With r2SCAN meta-GGA, we obtain for Y2Ir3CuGe4 (space group P-4m2) an imaginary dielectric function ε_2 (interband only) at 3 eV of 9.6 and an imaginary dielectric function ε_2 (interband only) at 5 eV of 7.1.